Calculated properties

compound; symmetry; system; theory; remark; γ_surf [J m-2]; lab value
hafnium silicon telluride; P4/nmm; (100) surface, 3.7 Å film; RPBE; doubtful: it includes the strain energy of another functional's geometry; 1.2; -
Cs2PdC2; P-3m1; (11-20) surface, 5.8 Å film; PET-MAD-S 1.6 (machine-learned potential); -; 0.1; -
W₂Mo₅; C2/m; (001) surface, 10.5 Å film; PBE; -; 3.2; -
Ge₄Si₃C; P3m1; (112̄0) surface, 5.7 Å film; PET-OMAD-S (machine-learned potential); -; 0.9; -
β-Si3N4; P63/m; (0001) surface, 5.8 Å film; PBEsol; -; 2.8; Si3N4 (phase not stated): mean surface energy 1.8 J/m² (powder, clean, not oxidised)
ZrNiGe2; Pmn21; (100) surface, 3.9 Å film; r2SCAN; doubtful: it includes the strain energy of another functional's geometry; 1.3; -
rutile-type tungsten(IV) oxide; -; (001) surface, 6.7 Å film; PBEsol; -; 1.8; -
ordered ZnSe₀.₅Te₀.₅; P3m1; (112̄0) surface, 6.1 Å film; WC; doubtful: it includes the strain energy of another functional's geometry; 0.3; -
NbAl₅; P6₃22; (101̄0) surface, 8.7 Å film; MACE-MPA-0 (machine-learned potential); -; 1.9; -
FeNiSe₂; P3̄m1; (112̄0) surface, 5.4 Å film; r2SCAN; doubtful: it includes the strain energy of another functional's geometry; 0.6; -
CoNiSi₂; P2₁; (001) surface, 13.3 Å film; PBE; doubtful: it includes the strain energy of another functional's geometry; 1.1; -
NaSnSb; P63mc; (10-10) surface, 7.5 Å film; PBE; doubtful: it includes the strain energy of another functional's geometry; 0.5; -
rock-salt hafnium(III) nitride; Fm3̄m; (001) surface, 15.9 Å film; SevenNet-0 (machine-learned potential); -; 1.1; -
PtNiGe₂; Pmn2₁; (100) surface, 7.2 Å film; PBEsol; -; 1.5; -
Hf₃Ge₂; P4/mbm; (100) surface, 10.8 Å film; PBEsol; doubtful: it includes the strain energy of another functional's geometry; 2.4; -
Cd₂Hg₂SeTe₃; R3m; (112̄0) surface, 4.6 Å film; r2SCAN; -; 0.2; -
Ti₃CN₂; C2/c; (010) surface, 4.5 Å film; PBEsol; -; 3.7; -
HfTiO4; C2/m; (001) surface, 6.5 Å film; r2SCAN; -; 0.7; -
Fe₃Al₂Si₃; P1̄; (010) surface, 11.8 Å film; CHGNet 0.3.0 (machine-learned potential); -; 1.0; -
Li₂TaNbN₄; C2/m; (010) surface, 7.6 Å film; LDA; -; 2.4; -
auricupride (AuCu₃); -; (111) surface, 6.5 Å film; revPBE; doubtful: the k-mesh, or the interpolation on it, may be too coarse; 1.3; -
Ru₃Ga; I4/mmm; (100) surface, 3.7 Å film; LDA; doubtful: it includes the strain energy of another functional's geometry; 2.5; -
Al₂Cu; C2/m; (100) surface, 20.1 Å film; LDA; -; 1.1; -
carborundum; R3̄m; (112̄0) surface, 9.3 Å film; LDA; doubtful: it includes the strain energy of another functional's geometry; 2.7; SiC (phase not stated): mean surface energy 2.8 J/m² (ceramic)